As-on-Ga substitution close to the Al2O3/In0.5Ga0.5As(001) interface, In0.5Ga0.5As cation-terminated (0.6 Å into In0.5Ga0.5As from interface 1 (cation-terminated top (001) face of In0.5Ga0.5As, in contact with Al2O3)) was studied in TASK (remark: one site in one model; shallow levels aren't counted), where its thermodynamically stable charge state for all Fermi levels in the In0.5Ga0.5As gap equals 0.00 e.